DFT results

According to PBEsol, CsYHgS3 [Cmcm] has a directionally averaged hole effective mass (harmonic mean) of 0.608 mₑ.